We ran r2SCAN+rVV10//rev-vdW-DF2 on splitting of Al(CH2CHCH2)(C2H5)* into Al(C2H5)* + CH2CHCH2* on the mixed aluminum/cobalt-terminated CoAl(110) surface (remark: this method puts whole depositions too far uphill; the slab's lower magnetic state isn't used) and found that its ΔE of reaction with adsorbates at infinite separation is -0.22 eV. We ran r2SCAN+rVV10//rev-vdW-DF2 on NH3* → NH2* + H* on Ru(0001) precovered with 2.0 CH2CHCHCH2/nm² (1.02 nm² cell) (remark: not checked against measurements) and found that its ΔE of reaction with adsorbates at infinite separation is -0.45 eV. When the surface step NH3* + I* ⟶ NH2* + HI* on Al3Ta(110) terminated by Al is calculated with RPBE//rev-vdW-DF2 (remark: not checked against measurements), the ΔE of reaction with adsorbates at infinite separation is 1.18 eV. We ran r2SCAN+rVV10 on the reaction EtSH → SEt* + H* (by S-H scission; EtSH = ethanethiol) on clean Cu(111) surface (0.88 nm² cell) (remark: not checked against measurements) and found that its ΔE, separated reactants → adsorbed products, annealed surface is -1.72 eV. We ran optB88-vdW//r2SCAN+rVV10 on the reaction Si-H* + MoO2Cl2 → Si-Cl* + MoHO2Cl at a full inhibitor layer of butylphosphonic acid (bound by BuPO3H2 + H* → PC4H10O3* + H2; 5.1 per nm²), less one molecule per cell, on Si(100)-(2×1), with one H on each dimer atom (1.18 nm² cell) (remark: not checked against measurements) and found that its energy of the adsorbed products relative to the separated reactants is -0.33 eV and its ΔE_rxn (separated reactants → separated products) is 0.91 eV. We ran optB88-vdW//rev-vdW-DF2 on the elementary step acac* + N2H4* -> Hacac* + NH2NH* on the Ir(111) surface (Hacac: acetylacetone (enol), acac: acetylacetonate) (remark: not checked against measurements) and found that its ΔE of reaction with adsorbates at infinite separation is -0.18 eV. When the dissociation of SiIOCH(CH2N(CH3)2)(CH3)* into dmap* and SiI* on the Ni-terminated δ-Ni2Si(100) surface (axes b < a < c) (dmap: 1-dimethylamino-2-propoxide) is calculated with RPBE//rev-vdW-DF2 (remark: not checked against measurements; a bond is so stretched that an adsorbate may be little more than its pieces), the ΔE of reaction with adsorbates at infinite separation is 0.47 eV. We ran RPBE//rev-vdW-DF2 on SiF(CH3)2(ads) → SiFCH3(ads) + CH3(ads) on W(110) (remark: not checked against measurements) and found that its ΔE of reaction with adsorbates at infinite separation is -0.35 eV. When the reaction BCl3 → BCl2* + Cl* (opening one of the surface's Si-O bonds) on SiO2 (amorphous, dried, strained exposed Si, 1.4 free OH/nm²) (1.45 nm² cell) is calculated with r2SCAN+rVV10 (remark: not checked against measurements; one patch of a glass that a learned potential made; the slab has a lower form), the energy of the adsorbed products relative to the separated reactants is -1.82 eV. When conversion of adsorbed cyclic CCCHCHCH into adsorbed CCHCHCHC on Al3Ti(110) with Al termination is calculated with RPBE//rev-vdW-DF2 (remark: not checked against measurements), the ΔE of reaction with adsorbates at infinite separation is 0.61 eV. We ran r2SCAN+rVV10//rev-vdW-DF2 on C6H6* dissociation to cyclo[CCHCHCHCHCH]* and H* over Mo(111) (remark: not checked against measurements) and found that its ΔE of reaction with adsorbates at infinite separation is -0.01 eV. When the reaction aniline → NHPh* + H* (by N-H scission) on Co(0001) surface with a full monolayer of hydrogen adsorbed at fcc sites (0.84 nm² cell) is calculated with optB88-vdW//r2SCAN+rVV10 (remark: not checked against measurements), the energy of the adsorbed products relative to the separated reactants is 1.20 eV. When the elementary step MoO2Cl2* → MoO2Cl* + Cl* on Si-terminated MoSi2(10-11) (hexagonal phase) is calculated with rev-vdW-DF2 (remark: this method puts whole depositions too far uphill), the ΔE of reaction with adsorbates at infinite separation is -0.50 eV. We ran r2SCAN+rVV10//rev-vdW-DF2 on the reaction CH3CH2CH3* → CH3CHCH3* + H* on N/Ti-terminated TiN(100) (remark: not checked against measurements) and found that its ΔE of reaction with adsorbates at infinite separation is 0.82 eV. When CH2N(ads) → HCN(ads) + H(ads) on Si-terminated Mo3Si(110) is calculated with r2SCAN+rVV10//rev-vdW-DF2 (remark: not checked against measurements), the ΔE of reaction with adsorbates at infinite separation is 0.60 eV. When the elementary step Mo(OH)* → Mo* + OH* on the Si-terminated Mo5Si3(110) slab is calculated with optB88-vdW//rev-vdW-DF2 (remark: this method puts whole depositions too far uphill), the ΔE of reaction with adsorbates at infinite separation is 0.67 eV. When the reaction O-H* + HfCp(NMe2)3 → O-Hf(C5H5)(NMe2)2* + HNMe2 (HfCp(NMe2)3 = (cyclopentadienyl)tris(dimethylamido)hafnium) at a full inhibitor layer of 3-hexyne (bound by hexyne + H* → C6H11*; 2.5 per nm²), less one molecule per cell, on amorphous HfO2 film surface with an areal OH density of 6.7/nm² (1.19 nm² cell) is calculated with HSE06-D3(BJ)//r2SCAN+rVV10 (remark: not checked against measurements; includes a rearrangement of the surface; one patch of a glass that a learned potential made), the ΔE_rxn (separated reactants → separated products) is -1.67 eV. When SiI2OC(CH3)(CHC(CH3)(O))(a) → SiIOC(CH3)(CHC(CH3)(O))(a) + I(a) on NiSi (111) with Ni/Si termination is calculated with optB88-vdW//rev-vdW-DF2 (remark: not checked against measurements), the ΔE of reaction with adsorbates at infinite separation is -0.48 eV. We ran rev-vdW-DF2 on the bond-breaking step that turns adsorbed CH2CHCH into adsorbed CHCHCH plus hydrogen adatom on Co/Si-terminated CoSi2(110) (remark: not checked against measurements) and found that its ΔE of reaction with adsorbates at infinite separation is -0.37 eV. When the reaction Ge-H* + PCl3 → Ge-Cl* + PHCl2 on Ge(100) (2×1) reconstructed surface with every dimer atom capped by one H (1.28 nm² cell) is calculated with HSE06-D3(BJ)//r2SCAN+rVV10 (remark: not checked against measurements), the energy of the adsorbed products relative to the separated reactants is -0.93 eV, the ΔE_rxn (separated reactants → separated products) is -0.53 eV and the product desorption energy is 0.40 eV. We ran r2SCAN+rVV10//rev-vdW-DF2 on the reaction Al(CH3CH(CH2)CH3)2(CH3)* → Al(CH3CH(CH2)CH3)2* + CH3* on Al-terminated γ-TiAl(110) (remark: this method puts whole depositions too far uphill; the slab's lower magnetic state isn't used) and found that its ΔE of reaction with adsorbates at infinite separation is -0.04 eV. When the reaction RuO4 → RuO3(H)* + O(H)* (in which its Ru-O bond parts, with what it took from the surface in brackets) on fully H-covered 4H-SiC(0001) with one adatom on each top Si site (0.98 nm² cell) is calculated with r2SCAN+rVV10 (remark: not checked against measurements; a structure isn't fully relaxed; on the hexagonally stacked one of this polytype's two terraces), the energy of the adsorbed products relative to the separated reactants is -4.87 eV. When the reaction MoO2(NH2)Cl2* → MoO2(HCl)(NH)Cl* on Mo/N-terminated β-Mo2N(001) is calculated with r2SCAN+rVV10//rev-vdW-DF2 (remark: this method puts whole depositions too far uphill), the ΔE of reaction with adsorbates at infinite separation is 1.45 eV. We ran r2SCAN+rVV10 on the reaction O-H* + SiMe3(NMe2) → O-SiMe3* + HNMe2 (SiMe3(NMe2) = (dimethylamino)trimethylsilane) on amorphous Al2O3 film surface with an areal OH density of 7.2/nm² (1.11 nm² cell) (remark: not checked against measurements; one patch of a glass that a learned potential made; the gaseous product is hardly bound there; the slab has a lower form) and found that its energy of the adsorbed products relative to the separated reactants is -0.45 eV. We ran rev-vdW-DF2 on the reaction TiBr4* + Si* → TiBr3* + SiBr* on Si-terminated C54-TiSi2(111) (remark: this method puts whole depositions too far uphill; the surface itself rearranges) and found that its ΔE of reaction with adsorbates at infinite separation is -0.18 eV. We ran RPBE//r2SCAN+rVV10 on the reaction OH* + MeSO3H → O3SMe* + H2O (surface group's replacement) on hydroxylated hexagonal La2O3(0001) with a surface OH concentration of 10.0 × 10¹⁴ cm⁻² (1.20 nm² cell) (remark: not checked against measurements; the product isn't quite the equation's) and found that its ΔE_rxn from the separated reactants to the separated products is -0.95 eV, its energy of the adsorbed products relative to the separated reactants, before desorption is -1.05 eV and its E_des of the gaseous product is 0.10 eV. When the reaction NH2* + tBuCOOH → O2CtBu* + NH3 (tBuCOOH = pivalic acid) on a-Si3N4 with 4.3 NH2/nm² and 4.3 NH/nm² (1.16 nm² cell) is calculated with ωB97M-V//r2SCAN+rVV10 (remark: not checked against measurements; its edge-sharing tetrahedra may be unusually reactive; one patch of a glass that a learned potential made; the slab has a lower form), the energy of the adsorbed products relative to the separated reactants is -1.12 eV, the ΔE_rxn (separated reactants → separated products) is -0.71 eV, the reaction energy including product desorption, relative to the separated reactants, with the surface annealed is -0.85 eV and the product desorption energy is 0.41 eV. We ran r2SCAN+rVV10 on the reaction Cl* + H* → HCl(g) (recombinative desorption) at the two atoms of one dimer (Ge-Cl and Ge-H) on otherwise clean pseudomorphic Ge0.875Sn0.125(001)-2×1 on Ge (−1.9% in-plane strain) (2.56 nm² cell) (remark: not checked against measurements; one random arrangement of the alloy) and found that its energy of reaction to the separated products is 1.89 eV, its reaction energy ΔE before by-product desorption, products adsorbed is 1.60 eV and its E_des of the gaseous product is 0.30 eV. We ran rev-vdW-DF2 on the reaction CH3CH2CH2C* → CH3CH2CHC* + H* on Si-terminated NbSi2(10-12) (remark: not checked against measurements) and found that its ΔE of reaction with adsorbates at infinite separation is -0.07 eV. When the bond-breaking step that turns adsorbed CH2NH2 into adsorbed CHNH2 plus hydrogen adatom on Hf/N-terminated HfN(100) is calculated with r2SCAN+rVV10//rev-vdW-DF2 (remark: not checked against measurements; the program warned about an electronic state), the ΔE of reaction with adsorbates at infinite separation is 0.92 eV.